First-principles data

At the PBEsol level, Ni2AuSn2 [P3m1, no. 156] (under 12 GPa pressure) (remark: without LO-TO splitting) shows an ω_max(Γ) of 278 cm-1.